First-principles data

Cu₂GeSe₂S (space group No. 36) by an optimally tuned hybrid with spin-orbit coupling -> computed band gap 1.27 eV
AlZn₄ (space group No. 166) by r2SCAN meta-GGA -> magnetic moment 0.00 μB/atom
AlB2-type niobium diboride (space group No. 191) by DFT (PBEsol) -> formation energy -0.79 eV/atom [measured: formation enthalpy -251 kJ/mol (298 K)]
Ni₇CdBa₈F₃₂ (space group No. 1) by r²SCAN+U -> volume 14.9 Å³/atom
terbium sesquitelluride (Tb₂Te₃) (space group No. 70) by r²SCAN+rVV10 -> density 6.70 g/cm³, energy above competing phases -58 meV/atom
Co₂ZrB₂ (space group No. 139) by r2SCAN meta-GGA -> volume 10.2 Å³/atom
Lu7Ru2S2 (space group Imm2) by r2SCAN meta-GGA -> volume 21.9 Å³/atom
PtCu (space group P4/mmm) by r2SCAN meta-GGA -> formation energy -0.15 eV/atom
Al₆Mg₄O₁₃ (space group No. 217) by r2SCAN meta-GGA -> shear modulus 50 GPa, Young's modulus 132 GPa
CuIn2AsS2 (space group I-4m2) by HSE06 hybrid DFT -> computed least direct gap 0.67 eV, computed band gap with spin-orbit coupling 0.66 eV
Mg2Pt (space group Fd-3m) by r2SCAN meta-GGA -> volume 18.0 Å³/atom
Sn₄Cu₄La₇SrO₂₄ (space group No. 6), (001) face by r2SCAN meta-GGA -> surface energy 1.34 J/m2